First-principles data

tetragonal YC2(001) surface, 15.4 Å thick film by HSE -> electronic DOS in a window of about ±0.2 eV centered on the Fermi energy 0.277 states/eV per atom
Ti2Ni(010) surface (space group Cmcm, No. 63), 8.6 Å thick film by HSE -> WF 3.62 eV
CaMgAu2(11-20) surface (space group R-3m, No. 166), 11.6 Å thick film by HSEsol -> electronic DOS in a window of about ±0.2 eV centered on the Fermi energy 0.327 states/eV per atom
Ni2Mo3O8 (space group P63mc, No. 186), Cr_Ni (4-fold site), substitution level 1/4 by r²SCAN -> unit-cell edge length a 5.753 Å, c-axis length 9.877 Å, avg. dopant–NN distance (4 neighbors) 1.956 Å, relative variation of the volume per atom 0.592 %
Ca4RhAg3 (space group R-3m, No. 166) by r²SCAN -> atomic volume 23.6 A^3/atom
SrPb4SeS4 (space group Imm2, No. 44) by BEEF-vdW -> energy of mixing ΔE_mix (reference states: SrPb4Se5 and SrPb4S5, both in space group Immm) -0.439 meV/atom
CaYO2Cl(010) surface (space group C2/m, No. 12), 3.9 Å thick film by HSE -> VBM depth below vacuum 6.49 eV
ZrPt2S2Te4 (space group P3m1, No. 156), neutral V_S (site 2 of 2), 36-atom cell, chemical potentials of the pure elements by PET-OMat-S (machine-learned potential) (remark: doubtful: it includes the strain energy of another functional's geometry) -> formation enthalpy 1.28 eV